Computed values

AlB3As4 (R3m), on the lattice of AlB3P4 by TM => density of states within about 0.2 eV of the Fermi energy 0.112 states/eV per atom
Sr2Ir3Rh (R-3m) by SG4 => density of states within about 0.2 eV of the Fermi energy 1.017 states/eV per atom
IrAu3 (Pm-3m), on the lattice of IrPd3 by HSE06 (remark: doubtful) => density of states within about 0.2 eV of the Fermi energy 0.541 states/eV per atom
SrLaAu2P2 (P-3m1), -3.6% uniaxial strain along [11-20], other dimensions held by r2SCAN+rVV10+SOC => density of states within about 0.2 eV of the Fermi energy 0.326 states/eV per atom, E_strained − E_unstrained 17.41 meV/atom, uniaxial stress (+ tensile, − compressive) -7.250 GPa
Mn2P (I4/mcm) by MS-PBEl => density of states within about 0.2 eV of the Fermi energy 1.001 states/eV per atom
Hf2TaRu (P4/mmm) by WC => density of states within about 0.2 eV of the Fermi energy 0.893 states/eV per atom, mean magnitude of the group velocity on the Fermi surface 4.299 10⁵ m/s
TaTi2SiC4 (P3m1), -1.6% uniaxial strain along [0001] by PBEsol => density of states within about 0.2 eV of the Fermi energy 0.274 states/eV per atom, E_strained − E_unstrained 1.851 meV/atom, uniaxial stress (+ tensile, − compressive) -2.958 GPa
W2IrNi (Pmm2), +1.5% uniaxial strain along [100] by HSE06 => density of states within about 0.2 eV of the Fermi energy 0.473 states/eV per atom, mean magnitude of the group velocity on the Fermi surface 5.468 10⁵ m/s, E_strained − E_unstrained 4.483 meV/atom, uniaxial stress (+ tensile, − compressive) 6.840 GPa
LuZnGa5 (P4/mmm) by r²SCAN => density of states within about 0.2 eV of the Fermi energy 0.286 states/eV per atom
Sn2CSi (P-6m2) by r2SCAN+SOC => density of states within about 0.2 eV of the Fermi energy 0.123 states/eV per atom
Ti2NiPd (P4mm) by PBEsol => density of states within about 0.2 eV of the Fermi energy 1.131 states/eV per atom, mean magnitude of the group velocity on the Fermi surface 2.205 10⁵ m/s, arithmetic mean of the Voigt and Reuss shear moduli 50.12 GPa, Young's modulus (Voigt–Reuss–Hill average) 136.1 GPa, elastic tensor component C11 180.8 GPa, elastic tensor component C12 154.0 GPa
diyttrium carbide (P-3m1) by SOGGA => density of states within about 0.2 eV of the Fermi energy 0.968 states/eV per atom, mean magnitude of the group velocity on the Fermi surface 2.422 10⁵ m/s, energy per atom referenced to the R-3m structure 22.31 meV/atom
ScRhNiIn (F-43m) by r²SCAN => density of states within about 0.2 eV of the Fermi energy 0.745 states/eV per atom, mean magnitude of the group velocity on the Fermi surface 4.170 10⁵ m/s, polarization-averaged intraband plasma energy 5.337 eV, (ρλ)_avg over directions 8.810 10⁻¹⁶ Ω m²
Ir2Cu2Pt (C2/m) by HSE03 => density of states within about 0.2 eV of the Fermi energy 0.557 states/eV per atom
Heusler FeCo2Ge, +0.8% uniaxial strain along [111] by LAK => density of states within about 0.2 eV of the Fermi energy 0.146 states/eV per atom, degree of spin polarisation around EF 99.39 %, largest on-site spin moment 3.134 μB
SbTe2 (C2/m), on the lattice of AsTe2 by PBEsol => density of states within about 0.2 eV of the Fermi energy 0.395 states/eV per atom